Simulation summary

| Formula | Space group | Case | Theory | Remark | Total magnetic moment per atom [μB/atom] |
|---|---|---|---|---|---|
| tetragonal CoFe$_{7}$(100) | I4/mmm | slab thickness = 4.0 Å | PBEsol+SOC | - | 2.59 |
| rhombohedral PuLa$_{2}$B$_{6}$C$_{3}$ | R-3m | - | DFT-PBEsol | not the ground state | 0.40 |
| tetragonal Co$_{5}$NbSc$_{4}$ | P4/mmm | - | r2SCAN+rVV10 | - | 0.26 |
| tetragonal Mn$_{3}$B$_{2}$(101) | P4/mbm | slab thickness = 3.8 Å | HISS | - | 1.93 |
| tetragonal Fe$_{4}$ScAs$_{2}$(001) | P4$_{2}$/mnm | slab thickness = 9.3 Å | hybrid DFT (HSE06) | - | 1.59 |
| EuRu2As2 | - | (101) film, about 8 Å thick, with Si for the outermost As | DFT-PBEsol | - | 1.37 |
| monoclinic Mn$_{2}$La$_{2}$CGe$_{2}$(010) | C2/m | slab thickness = 6.1 Å | DFT-PBEsol | - | 0.45 |
| Co5Ge3 | P63/mcm | - | DFT (r2SCAN) | - | 0.66 |
| tetragonal MnSr$_{2}$O$_{3}$Cl | P4/nmm | - | DFT (r2SCAN) | - | 0.57 |
| tetragonal PdPt$_{2}$Fe$_{3}$(101) | P4/mmm | slab thickness = 10.4 Å | rev-vdW-DF2 | - | 1.65 |
| rhombohedral Mn$_{3}$Si | R-3m | - | DFT-PBEsol | - | 1.19 |
| tetragonal Al$_{4}$CoRh$_{3}$ | P4/mmm | - | DFT-PBEsol | - | 0.03 |